compound & space group & system & observed & theory & result \\
\hline
Cu2Al6O5(BO3)4 & Cm & (1 0 -1) facet & - & DFT (r2SCAN) & surface energy 0.96 J/m2 \\
Co6Sn2B & Fm-3m & - & - & r²SCAN, at 300 K with vibrations & volume at 300 K with vibrations by r2SCAN 12.04 Å³ per atom \\
Ba2LaReO6 & Fm-3m & - & - & DFT (r2SCAN) & bulk modulus 138 GPa \\
NiSn2 & Fm-3m & (3 3 1) facet, nonmagnetic calculation & - & DFT (r2SCAN) & surface energy 0.74 J/m2 \\
Y2Ru & I4/mcm & - & - & DFT (r2SCAN) & volume 24.4 Å³/atom \\
Zr3In & Pm-3m & - & - & DFT (r2SCAN) & net moment 0.00 μB/atom \\
hollandite TiO2 & I4/m & nonmagnetic calculation & TiO2 (hollandite TiO2(H), I4/m): density 3.46 g/cm³ & r²SCAN+U & density 3.43 g/cm³ \\
BaNiH4 & Cmcm & (0 1 0) facet, nonmagnetic calculation & - & DFT (r2SCAN) & surface energy 0.37 J/m2 \\
Bi2CoFeO6 & R3 & (02-21) facet & - & DFT (r2SCAN) & surface energy 1.05 J/m2 \\
A15 V3Ir & Pm-3n & (3 1 0) facet & - & DFT (r2SCAN) & surface energy 3.26 J/m2 \\
Ga2SbP & I-42d & - & - & hybrid DFT (HSE06) & computed band gap 1.62 eV \\
CdIn2GeN4 & I-42m & - & - & hybrid DFT (HSE06) & computed band gap 1.15 eV \\